First-principles data

We ran r²SCAN on HSE06 geometries on Au on Si's site next to C on Si's site in diamond cubic Si (Fd-3m) (charge 0, spin 1/2, about Cs symmetry, nucleus: Au with 1 C at 2.23 Å and 3 Si at 2.47 to 2.52 Å, part of the defect, 2.52 Å from the atom with the most spin) (remark: transition-metal guests' couplings missed their lab check; the orbital term is left out, and may be large) and found that its ¹⁹⁷Au isotropic hyperfine coupling constant is -47.4 MHz and its gold-197 anisotropic hf parameter b (A∥ = a + 2b) is 15.6 MHz.